Computed values

Calculations on a nanosheet of Mo3SeS2Te3 with Stillinger-Weber (force field) yield an energy of mixing from MoSTe and MoSeTe as such sheets of 7.957 meV/atom.